DFT-r2SCAN predicts that an O atom (bonded to 3 In; to 2 In and 1 Zn without the defect; 2.19 Å from the defect) at an O vacancy holding two H (charge +2; as one H on metal and a hydroxyl; the missing O was bonded to 3 In; nearest metals In at 2.0 Å, In at 2.1 Å, In at 2.3 Å, Zn at 3.1 Å and In at 3.2 Å) in glassy InGaZnO4 (remark: such values missed their lab check; a learned potential made the glass) has a quadrupole coupling C_Q of ¹⁷O of 5.50 MHz and a field-gradient asymmetry η of 0.41.